Calculations on the (201) face of Sb3Se4 (space group C2/m, no. 12) with r2SCAN+rVV10 yield a surface energy σ of 0.12 J/m². With DFT-r2SCAN, we obtain for the (10-12) face of titanium indium antimonide Ti10In3Sb3 (space group P-62m, no. 189) a surface energy σ of 1.44 J/m². Calculations on the (111) surface of MnAu5 (space group Pmmn) with DFT-r2SCAN yield a surface energy σ of 1.12 J/m². With r2SCAN+rVV10, we obtain for the (001) surface of CuSn2As3 (space group Cc) a surface energy σ of 0.79 J/m². Calculations on the (0001) face of Lu-Fe-Bi compound Lu6FeBi2 (space group P-62m, no. 189) with r2SCAN+rVV10 yield a surface energy σ of 1.33 J/m². Calculations on the (331) face of Zr-Ga compound Zr2Ga3 (space group Fdd2, no. 43) with r2SCAN+rVV10 yield a surface energy σ of 1.95 J/m². With r2SCAN+rVV10, we obtain for the (11-1) face of Cl6PdS2 (space group P-1, no. 2) a surface energy σ of 0.21 J/m². With DFT-r2SCAN, we obtain for the (112) face of Y-Ni-In compound YNiIn2 (space group Cmcm, no. 63) (NM calculation) a surface energy σ of 1.13 J/m². With DFT-r2SCAN, we obtain for the (001) surface of GdAgTe2 (space group P-421m) a surface energy σ of 0.37 J/m². Calculations on the (001) face of O9S2Zn3 (space group P21/m, no. 11) with DFT-r2SCAN yield a surface energy σ of 0.58 J/m². Calculations on the (013) face of indium hafnium oxide In2HfO5 (space group Pnma, no. 62) with DFT-r2SCAN yield a surface energy σ of 0.85 J/m². Calculations on the (001) surface of CaGeSe2 (space group Pm) with DFT-r2SCAN (remark: may be polar) yield a surface energy σ of 0.46 J/m². With r2SCAN+rVV10, we obtain for the (01-15) surface of As3Se2 (space group R-3m) (remark: perhaps lowered by a distortion) a surface energy σ of 0.22 J/m². With DFT-r2SCAN, we obtain for the (111) face of Sc-Cu-Al compound Sc2Cu3Al5 (space group Cmc21, no. 36) a surface energy σ of 1.65 J/m². Calculations on the (120) face of wadsleyite (Mg2O4Si) with DFT-r2SCAN yield a surface energy σ of 1.66 J/m². With DFT-r2SCAN, we obtain for the (11-1) face of α-Ag3O4V (remark: may be polar) a surface energy σ of 0.50 J/m². Calculations on the (221) face of awaruite (FeNi3) with DFT-r2SCAN yield a surface energy σ of 2.52 J/m². Calculations on the (001) face of Sc-Ga-Bi compound Sc5Ga2Bi (space group I4/mcm, no. 140) with DFT-r2SCAN yield a surface energy σ of 0.93 J/m². Calculations on the (021) face of B4C (space group Cm, no. 8) with DFT-r2SCAN (remark: may be polar) yield a surface energy σ of 3.40 J/m². Calculations on the (210) face of Ta-Al compound Ta3Al (space group Pm-3n, no. 223) with DFT-r2SCAN yield a surface energy σ of 2.40 J/m². With r2SCAN+rVV10, we obtain for the (101) face of bismuth scandium oxide BiScO4 (space group P2/c, no. 13) a surface energy σ of 1.27 J/m². With DFT-r2SCAN, we obtain for the (11-26) face of manganese iron sulfide Mn3FeS6 (space group R-3, no. 148) a surface energy σ of 0.37 J/m². With r2SCAN+rVV10, we obtain for the (101) surface of monoclinic N2O4 (space group P21/c) a surface energy σ of 0.14 J/m². Calculations on the (20-21) surface of AcIr3Zn2 (space group P6/mmm) with DFT-r2SCAN yield a surface energy σ of 1.65 J/m². Calculations on the (331) face of cesium sodium bismuth bromide Cs2NaBiBr6 (space group Fm-3m, no. 225) with r2SCAN+rVV10 yield a surface energy σ of 0.28 J/m². With DFT-r2SCAN, we obtain for the (332) face of CuAl2-type BFe2 a surface energy σ of 2.83 J/m². With r2SCAN+rVV10, we obtain for the (100) face of zirconium tin selenide ZrSn2Se4 (space group Pbam, no. 55) a surface energy σ of 0.21 J/m². With DFT-r2SCAN, we obtain for the (110) face of orthorhombic MgN2Sn a surface energy σ of 1.77 J/m². With DFT-r2SCAN, we obtain for the (11-20) face of CaCu5-type Ni5Y a surface energy σ of 2.16 J/m². Calculations on the (130) face of AsBiMg2O6 (space group Cmcm, no. 63) with DFT-r2SCAN (remark: may be polar) yield a surface energy σ of 1.12 J/m². Calculations on the (110) face of Ag-Sn compound Ag5Sn3 (space group Cmcm, no. 63) with DFT-r2SCAN yield a surface energy σ of 0.55 J/m². With r2SCAN+rVV10, we obtain for the (101) face of Mg2S4SeZn3 (space group I-4m2, no. 119) a surface energy σ of 0.77 J/m².